Computed values

crystal  symmetry  method  average distance from the In site to its 6 nearest neighbors [Å]
Ni4Sn3In  Cm  PBEsol  2.622
InHfTi2N4  P2/m  r2SCAN  2.261